Simulation summary

zincblende zinc sulfide (space group F-43m, #216), tellurium dopant on a sulfur site (TeS) by HSE06 (remark: a charge may not be stable; the host's gap may be too narrow) -> (+1/0) charge transition level above the VBM 0.07 eV, (+1/0) charge transition level below the CBM 3.31 eV